* Ti₂MoPt (#123): PBEsol D(E) averaged from about 0.4 eV below to about 0.4 eV above EF 0.705 states/eV per atom
* Zr (#225): HSE06 D(E) averaged from about 0.4 eV below to about 0.4 eV above EF 1.182 states/eV per atom
* ordered Ge₀.₁₂₅Si₀.₈₇₅ (#166), Al substituting for Si (next to 6 Si), sublattice concentration 1/28: LDA D(E) averaged from about 0.4 eV below to about 0.4 eV above EF 0.481 states/eV per atom
* Ti6N (P-31m), neutral N vacancy, 28-atom cell: PBEsol D(E) averaged from about 0.4 eV below to about 0.4 eV above EF 1.017 states/eV per atom
* Ti₂NbGe₂ (#127), neutral Ti vacancy, cell size N_atoms = 40: PBEsol D(E) averaged from about 0.4 eV below to about 0.4 eV above EF 0.597 states/eV per atom
* Ta₇VC₈ (#2), neutral C vacancy (site 1 of 4), cell size N_atoms = 32: r2SCAN D(E) averaged from about 0.4 eV below to about 0.4 eV above EF 0.353 states/eV per atom
* YCu₂Al₃ (#191): PBEsol D(E) averaged from about 0.4 eV below to about 0.4 eV above EF 0.283 states/eV per atom
* BiSbAs₂ (#160): r2SCAN D(E) averaged from about 0.4 eV below to about 0.4 eV above EF 0.160 states/eV per atom
* AuAg₂In (#119): PBEsol D(E) averaged from about 0.4 eV below to about 0.4 eV above EF 0.292 states/eV per atom
* Nb₃Mo₅CN₇ (#6), neutral C-on-N antisite defect (site 3 of 7), cell size N_atoms = 32: PBEsol D(E) averaged from about 0.4 eV below to about 0.4 eV above EF 0.295 states/eV per atom
* Cu₆Zn₆In (#12), neutral Zn vacancy (site 3 of 3), cell size N_atoms = 26: HSE03 D(E) averaged from about 0.4 eV below to about 0.4 eV above EF 0.230 states/eV per atom
* Pt₂S₂SeTe (#8), neutral Se vacancy (site 1 of 2), cell size N_atoms = 36: MS-PBEl D(E) averaged from about 0.4 eV below to about 0.4 eV above EF 0.234 states/eV per atom
* TaVMoRu (P4mm), Ti substituting for Mo, 1 in 8: r2SCAN D(E) averaged from about 0.4 eV below to about 0.4 eV above EF 0.591 states/eV per atom
* Ba₂Pd₄AuSn₃ (#115): PBEsol D(E) averaged from about 0.4 eV below to about 0.4 eV above EF 0.538 states/eV per atom
* Mg₇TiH₁₆ (#225), neutral interstitial Mg, cell size N_atoms = 24: mBEEF D(E) averaged from about 0.4 eV below to about 0.4 eV above EF 0.072 states/eV per atom, M_tot per cell 0.137 Bohr magnetons, largest atomic spin magnetic moment 0.194 Bohr magnetons
* NbSi₄C₅ (#156), neutral Si vacancy (site 4 of 4), cell size N_atoms = 70: PBEsol D(E) averaged from about 0.4 eV below to about 0.4 eV above EF 0.301 states/eV per atom